Q: What does r2SCAN+rVV10 give for VCsOBr₄ [C2, No. 5]?
A: The d_NN(V–O) is 1.56 Å, the d_NN(V–Br) is 2.41 Å and the d_NN(Cs–Br) is 3.62 Å.

Task: estimate the r2SCAN+rVV10 result for C14H10N6S4Zn [P21212].
Answer: d_NN(N–H) 1.03 Å, d_NN(C–H) 1.08 Å, d_NN(C–N) 1.17 Å, nearest-neighbour C–C distance 1.38 Å, d_NN(C–S) 1.62 Å and d_NN(Zn–N) 1.94 Å

Q: What does r2SCAN+rVV10 give for NpNa₃Ge₂Te₆ [C2/m, No. 12]?
A: The d_NN(Ge–Te) is 2.97 Å, the d_NN(Np–Te) is 3.03 Å and the d_NN(Na–Te) is 3.17 Å.

Q: What does r2SCAN meta-GGA give for CuNiScSi₂ [I-4m2, No. 119]?
A: The d_NN(Cu–Si) is 2.30 Å, the d_NN(Ni–Si) is 2.30 Å, the nearest-neighbour Si–Si distance is 2.30 Å and the d_NN(Sc–Si) is 2.91 Å.

Task: estimate the r2SCAN meta-GGA result for Zn₃Au₃Ag₂ [Immm, No. 71].
Answer: d_NN(Au–Zn) 2.73 Å and d_NN(Ag–Zn) 2.74 Å

Q: What does r2SCAN+rVV10 give for C12H6N4O2S2 [P21/c]?
A: The d_NN(C–H) is 1.08 Å, the d_NN(C–N) is 1.30 Å, the d_NN(C–O) is 1.35 Å, the nearest-neighbour C–C distance is 1.37 Å and the d_NN(C–S) is 1.70 Å.

Q: What does r2SCAN meta-GGA give for AgLi₂Ge [R-3m, No. 166]?
A: The nearest-neighbour Ge–Ge distance is 2.53 Å, the d_NN(Li–Ag) is 2.62 Å, the nearest-neighbour Li–Li distance is 2.62 Å and the d_NN(Ag–Ge) is 2.64 Å.

Q: What does r2SCAN meta-GGA give for MgZn2-type Tc₂Er?
A: The nearest-neighbour Tc–Tc distance is 2.58 Å and the d_NN(Er–Tc) is 3.12 Å.